First-principles data

Calculations on the etch step (*O)2SnF2 + H2O(g) → (*O)SnF2(OH) + *OH (H2O breaking the Sn-O back bond; once the site has reacted with 1 HF; Sn in place of the reacting Si atom; the site also has a dative bond to *OH) on OH-terminated SiO₂(101) (α-cristobalite, single silanols, 4.9 OH nm⁻²) (lateral cell size: 1.63 nm²) with r2SCAN+rVV10 (remark: not checked against measurements) yield an adsorption energy before reaction (negative if bound) of -1.17 eV and a reaction energy (from the separated reactants to the product) of -0.30 eV.
With rev-vdW-DF2//r2SCAN+rVV10, we obtain for the reaction Hf(tfac)* + 3 Cl* → Hf vacancy + HfCl3(tfac)(g) (tfac = trifluoroacetylacetonate) at a top Hf atom (originally bonded to 4 O and 3 Cl) on chlorinated m-HfO₂(-111), Cl areal density 9.2 × 10¹⁴ cm⁻² (in-plane supercell area: 1.31 nm2) (remark: not checked against measurements; includes the strain of a crowded layer; may include a rearrangement of the surface) a desorption energy of the etch product of 1.74 eV.
With PBEsol + Landauer transport, we obtain for B substituting for Si at the Σ3 (112)[1-10] symmetric tilt grain boundary in fluorite CoSi2 (segregant areal density 2.89 nm^-2) (remark: the same calculation in r2SCAN missed its lab check on pure metals' clean boundaries; may not be converged) a specific resistance added to the clean boundary's of 0.24 fΩ m², a specific resistance of 1.85 fΩ m², a mean electron reflection probability of 60.2 % and a Landauer conductance per area of 0.3258 ×10¹⁵ S/m².
Calculations on gaseous CoOCl2 (name: dichlorooxocobalt) with B2GP-PLYP-D3(BJ)//ωB97X-D3(BJ) yield an electronic energy of the sextet relative to the quartet of 0.13 eV.
With ωB97X-D3(BJ), we obtain for gaseous ClF⁻ (doublet, anion of: chlorine monofluoride) a Cl-F distance of 2.210 Å.
Calculations on the gas-phase reaction BH2OCH(CH2N(CH3)2)(CH3) → BH2OCHCH2N(CH3)2 + CH3 with a collision-limit estimate on ωB97M-V//PBE0-D3(BJ) with Lindemann falloff (remark: not checked against measurements) yield a log10 of an upper bound on the rate constant in s⁻¹ (300 °C, in 100 Pa of N2) of -12.2.
Calculations on F bound to a monovacancy in Rh (space group Fm-3m) with RPBE on rescaled r2SCAN geometries (remark: not checked against measurements) yield a log10 of the vacancies per host atom needed to trap half of the F (100 °C) of -45.6, a log10 of the vacancies per host atom needed to trap half of the F (400 °C) of -26.3 and a log10 of the vacancies per host atom needed to trap half of the F (800 °C) of -17.3.
Calculations on the reaction Ir(EtCp)(chd)* + O* → Ir(cyclo[CH2CHCHCHCHCH])(EtCp)* + OH* on Ir(211) (chd: 1,3-cyclohexadiene) with r2SCAN+rVV10//rev-vdW-DF2 (remark: the same calculation in rev-vdW-DF2 missed its lab check; a much lower path may exist) yield an activation barrier from the separately adsorbed reactants of 1.92 eV.
With transition-state theory on r2SCAN+rVV10, we obtain for one H2O molecule in organosilicate glass (SiCOH) with CH2 as a quarter of its bridges (modelled as Si32C16O48H32) (at one cell's bottleneck, in a ring of 9 Si, 3 C and 6 O atoms, centred 0.74 Å from the nearest atom of the undisturbed glass, closest contact H to H 1.85 Å) (remark: not checked against measurements; the glass is a bond-switching model; may hold only below about 10^4 Pa; uncertain by an order of magnitude or more; a real film may be far more permeable) a log10 of the permeability in mol/(m s Pa) (that cell's, dilute gas, 25 °C) of -22.8.
Calculations on Ta(CH₃O)(ads) + H(ads) → Ta(ads) + CH₃OH(ads) on Al-terminated Al₃Ta(110) with RPBE//rev-vdW-DF2 (remark: this method puts whole depositions too far uphill) yield a reaction energy (each species adsorbed separately) of 1.54 eV.
Calculations on the gas-phase ion-pair formation e⁻ + VO(NH2)2 → VO(NH2)⁺ + NH2⁻ + e⁻ with ωB97M-V//ωB97X-D3(BJ) (remark: not checked against measurements) yield a thermochemical threshold energy at 0 K of 10.80 eV.
With transition-state theory on RPBE with r2SCAN+rVV10's prefactor, we obtain for a single ruthenium adatom on Cu(111) whose surface layer is a quarter In (remark: not checked against measurements; functionals disagree on its spin; the added element's arrangement is assumed) a rate per path of hopping in the easiest direction (25 °C) of 230 s⁻¹, a rate per path of hopping in the easiest direction (100 °C) of 24000 s⁻¹, a rate per path of hopping in the easiest direction (250 °C) of 4.7e+06 s⁻¹ and a rate per path of hopping in the easiest direction (400 °C) of 8.9e+07 s⁻¹.
With HSE06 on r2SCAN geometries, we obtain for an O atom (bonded to 4 Zn; 1.83 Å from the defect) at an O vacancy (charge +2; the missing O was bonded to 1 In and 3 Zn; nearest metals Zn at 1.8 Å, Zn at 2.4 Å, Zn at 2.5 Å, Zn at 2.9 Å and In at 3.2 Å) in amorphous In-Ga-Zn oxide (In:Ga:Zn = 5:1:6) (remark: such values missed their lab check; a learned potential made the glass) a quadrupole coupling C_Q of ¹⁷O of -3.95 MHz.
With PBEsol ΔSCF on r2SCAN+rVV10 geometries, we obtain for a surface Al atom (bonded to 5 O, and to O of the adsorbate; 1.9 Å below the adsorbate-free surface's top heavy atom) beside intact adsorbed HCOOH on amorphous Al₂O₃ with 7.2 OH groups/nm² (surface coverage 0.90 nm⁻²) (remark: one small patch, and a learned potential made the glass; the surface is metastable, as it has a lower form; at best metastable, as a reacted form is lower) a core-level Al 2p3/2 binding-energy shift (relative to the substrate's own line) of 0.87 eV.
With r2SCAN meta-GGA, we obtain for ZnO:Lu (P63mc, [Lu] = 2.6×10²¹ cm⁻³, 6.25% of Zn sites) (periodic charge-neutral doping, pristine r2SCAN lattice constants) (remark: not checked against measurements) a change from spin-orbit coupling in the Fermi level's depth in the band (undoped host with as many electrons in rigid bands) of 0.000 eV.
Calculations on an ordered monolayer of the phosphonic acid C8H19O3P (R-PO(OH)2 → RPO3H* + H*, R = octyl, H* on a surface anion) on bare wurtzite ZnO(10-10) with rev-vdW-DF2 (remark: not checked against measurements; a small difference, which magnifies errors; at one density or more, a proton has passed between the heads, so the equation gives their average form) yield a reaction energy per added molecule (on going from 2.98 to 3.98 per nm², negative if favourable) of -2.5 eV.
With r2SCAN with HSE06 band edges, we obtain for Si on Ti's site in tetragonal BaTiO3 (space group P4mm) (with the pure elements as reservoirs) (remark: the perfect host is probably unstable at 0 K; not checked against measurements) a formation energy with Fermi level in mid gap of 2.45 eV and a most stable charge with Fermi level in mid gap of 0.00 e.
With DD-PBE0 on r2SCAN+rVV10 geometries, we obtain for perovskite BaTiO₃ with 5 Ti replaced by Zr in a supercell of 8 formula units (one quasi-random cell, stress-free, space group Amm2) (remark: not checked against measurements; functionals give different space groups) a calculated band gap of 4.5 eV.
With scalar-relativistic Hartree-Fock, we obtain for a neutral I atom interacting with a neutral Ir atom in vacuum (lowest electronic state found, classical scattering, repulsive part of the potential, vs. center-of-mass energy) (remark: not checked against measurements) a momentum-transfer cross section (at 100 eV) of 5.84 Å², a momentum-transfer cross section (at 300 eV) of 3.86 Å², a momentum-transfer cross section (at 1000 eV) of 2.22 Å² and a momentum-transfer cross section (at 3000 eV) of 1.25 Å².
With ωB97X-V, we obtain for the transition state of the gas-phase abstraction Ni(tmeda)Cl2 + SiH3 → Ni(tmeda)Cl + SiH3Cl (doublet path; tmeda: tetramethylethylenediamine) a Ni-Cl distance (breaking bond) of 2.28 Å, a Ni-Cl Mayer bond order (breaking bond) of 0.46, a Si-Cl distance (forming bond) of 2.23 Å and a Si-Cl Mayer bond order (forming bond) of 0.75.
With PBE0-D3(BJ)//ωB97X-D3(BJ), we obtain for the gas-phase formation of ZrCl₃I and HCl from ZrCl₄ and HI by protonolysis (remark: the same calculation in ωB97M-V missed its lab check on transition metals' reaction enthalpies) a reaction enthalpy at 298 K of 10.7 kJ/mol.
With HSE06 hybrid DFT, we obtain for Cl on Si's site in diamond cubic Si (space group Fd-3m) (in its lowest form at each charge) a lowest principal value of the elastic dipole (positive if it expands the crystal) (charge +2, Fermi level at the valence band top) of 4.2 eV, a middle principal value of the elastic dipole (positive if it expands the crystal) (charge +2, Fermi level at the valence band top) of 7.8 eV and a highest principal value of the elastic dipole (positive if it expands the crystal) (charge +2, Fermi level at the valence band top) of 8.2 eV.
With ωB97M-V/SMD//B3LYP-D4, we obtain for the aqueous cleavage of the Zn-O bond of Zn(OH)(H2O)2-OSn(OH)3 (a cluster model of an oxide of In, Ga, Zn or Sn, such as IGZO or ITO) by H2O2 (keeping its O-O bond) (with 3 extra explicit water molecules and 1 M etchant, route where the new group first attaches to the metal) (remark: this method missed its lab check; includes the metal's uptake of water; the metal may hold too few waters; forms with a further bridge, which can be much lower, were left out) a Gibbs energy of the reactant complex relative to the separated reactants (25 °C) of -65.8 kJ/mol, a Gibbs energy of the first transition state relative to the separated reactants (Zn-O forms, 25 °C) of -51.6 kJ/mol, a Gibbs energy of the intermediate relative to the separated reactants (with the bond whole and a new group other than water on the metal, 25 °C) of -52.6 kJ/mol, a Gibbs energy of the second transition state relative to the separated reactants (2 Zn-O bonds break, 25 °C) of -43.9 kJ/mol and a Gibbs energy of the product complex relative to the separated reactants (25 °C) of -46.0 kJ/mol.
Calculations on the complex of Rh(SiH₃)Cl₂ with SiH₃Cl resulting from gas-phase silyl group transfer between RhCl₃ and Si₂H₆ (spin-zero state) with ωB97X-D3(BJ) yield a Rh-Si distance (additional bond between the two reactants) of 2.18 Å, a Rh-Si Mayer bond order (additional bond between the two reactants) of 0.86, a Rh-H distance (additional bond between the two reactants) of 1.74 Å, a Rh-H Mayer bond order (additional bond between the two reactants) of 0.35 and a total Hirshfeld charge on the first reactant's atoms of -0.25 e.